DFT results

We ran MACE-MPA-0 (machine-learned potential) on cubic TaGe (space group F-43m) (remark: doubtful: the cell is unstable against strain in DFT) and found that its single-crystal elastic constant C11 is 81.39 GPa, its single-crystal elastic constant C12 is 73.50 GPa and its single-crystal elastic constant C44 is -26.12 GPa.